We ran r²SCAN on ZrNiGeAs (P4/nmm, tetragonal) and found that its lattice constant a is 3.731 Å, its lattice constant c is 9.251 Å, its density is 7.672 g/cm³, its mean distance to the nearest neighbour is 2.546 Å and its shortest distance between two atoms is 2.371 Å.